Calculated properties

Na3LiP2O7 (space group C222_1)
functional: r2SCAN
largest component of the Pockels tensor: 0.17 pm/V
maximum electro-optic figure of merit n³r: 0.61 pm/V

SD-Li2PO2N
functional: r2SCAN
largest component of the Pockels tensor: 0.46 pm/V
maximum electro-optic figure of merit n³r: 2.48 pm/V

ordered CuAlSe0.5S1.5 (space group C2)
functional: r2SCAN
largest component of the Pockels tensor: 0.54 pm/V
maximum electro-optic figure of merit n³r: 8.42 pm/V
largest electro-optic n³r normalised to the permittivity along the field: 1.02 pm/V

GeSi (space group P-6m2)
functional: r2SCAN
largest component of the Pockels tensor: 0.02 pm/V
maximum electro-optic figure of merit n³r: 1.01 pm/V
largest electro-optic n³r normalised to the permittivity along the field: 0.08 pm/V

CuAl3P2Se2 (space group P-4m2)
functional: r2SCAN
largest component of the Pockels tensor: 0.39 pm/V
maximum electro-optic figure of merit n³r: 7.63 pm/V
largest electro-optic n³r normalised to the permittivity along the field: 0.83 pm/V

Al2CS (space group P-4m2)
functional: r2SCAN
largest component of the Pockels tensor: 0.42 pm/V
maximum electro-optic figure of merit n³r: 6.60 pm/V
largest electro-optic n³r normalised to the permittivity along the field: 0.68 pm/V

ordered BeTe0.5Se0.5 (space group I-42d)
functional: r2SCAN
largest component of the Pockels tensor: 0.37 pm/V
maximum electro-optic figure of merit n³r: 5.82 pm/V
largest electro-optic n³r normalised to the permittivity along the field: 0.73 pm/V

zinc-blende beryllium sulphide (space group F-43m)
functional: r2SCAN
largest component of the Pockels tensor: 0.28 pm/V
maximum electro-optic figure of merit n³r: 3.03 pm/V
largest electro-optic n³r normalised to the permittivity along the field: 0.43 pm/V